Q: What does EAM (force field) give for Ti₃Ni₂Cu (P-3m1)?
A: The lowest optical phonon at the zone centre (negative if imaginary) is 119.3 cm⁻¹.

Q: What does PET-OMat-S (machine-learned potential) give for Ta₈Si (I4/mmm)?
A: The lowest optical phonon at the zone centre (negative if imaginary) is 59.75 cm⁻¹.

Q: What does DFT (PBEsol) give for Ga₄BP₅ (R3m)?
A: The lowest optical phonon at the zone centre (negative if imaginary) is 60.79 cm⁻¹.

Task: estimate the DFT (PBEsol) result for TaPt₃ (Pm-3m).
Answer: lowest optical phonon at the zone centre (negative if imaginary) 103.9 cm⁻¹

Task: estimate the PET-OMat-S (machine-learned potential) result for In₂VF₆ (C2/m).
Answer: lowest optical phonon at the zone centre (negative if imaginary) -101.8 cm⁻¹

Task: estimate the PET-OMat-S (machine-learned potential) result for VMnCo₆ (P-6m2).
Answer: lowest optical phonon at the zone centre (negative if imaginary) 145.2 cm⁻¹

Q: What does r²SCAN+D3(BJ) give for C₁₀H₂Cl₂O₂S₂ (P2₁/c) (under an applied pressure of 6 GPa)?
A: The lowest optical phonon at the zone centre (negative if imaginary) is 11.60 cm⁻¹.

Q: What does SevenNet-l3i5+D3(BJ) (machine-learned potential) give for HgBr₂ (mercury dibromide) (Cmc2₁)?
A: The lowest optical phonon at the zone centre (negative if imaginary) is 13.44 cm⁻¹.

Q: What does PET-OMat-S (machine-learned potential) give for PbZn₄Te₅ (I-4m2)?
A: The lowest optical phonon at the zone centre (negative if imaginary) is 10.50 cm⁻¹.

Task: estimate the PET-OMat-S (machine-learned potential) result for Fe₆TlGe (P4/mmm).
Answer: lowest optical phonon at the zone centre (negative if imaginary) 89.36 cm⁻¹

Q: What does PET-OMat-S (machine-learned potential) give for Fe₄Ag₃Pt₂ (Imm2)?
A: The lowest optical phonon at the zone centre (negative if imaginary) is 46.24 cm⁻¹.

Task: estimate the DFT (PBEsol) result for MgRuIn (Amm2).
Answer: lowest optical phonon at the zone centre (negative if imaginary) 71.26 cm⁻¹